{"formula": "TaCrB4", "sg": "P6/mmm", "xc": "PBEsol+DMFT", "largest long-lived d-shell local moment in the paramagnetic state [μ_B]": 0.998, "highest instantaneous on-site magnetic moment of the d electrons [μ_B]": 2.128}
{"formula": "NiWO4", "sg": "P2/c", "case": "(110) surface, 7.1 Å film", "xc": "PBEsol+DMFT", "remark": "not the ground state", "largest long-lived d-shell local moment in the paramagnetic state [μ_B]": 1.863, "highest instantaneous on-site magnetic moment of the d electrons [μ_B]": 1.906}
{"formula": "Co2Pt2Ni3(100) surface", "sg": "No. 12", "case": "4.0 Å film", "xc": "PBEsol+DMFT", "largest long-lived d-shell local moment in the paramagnetic state [μ_B]": 1.780, "highest instantaneous on-site magnetic moment of the d electrons [μ_B]": 1.945}
{"formula": "MgMnSi", "sg": "No. 129", "xc": "PBEsol+DMFT", "largest long-lived d-shell local moment in the paramagnetic state [μ_B]": 1.742, "highest instantaneous on-site magnetic moment of the d electrons [μ_B]": 2.477}